DFT results

| crystal | symmetry | method | Fe 3d PDOS at E_F (states/eV/Fe atom) | Cu 3d PDOS at E_F (states/eV/Cu atom) | Ge 4s PDOS at E_F (states/eV/Ge atom) | Ge 4p PDOS at E_F (states/eV/Ge atom) |
|---|---|---|---|---|---|---|
| FeCuGe₄ | I4/mcm | r²SCAN | 1.00 | 0.18 | 0.052 | 0.18 |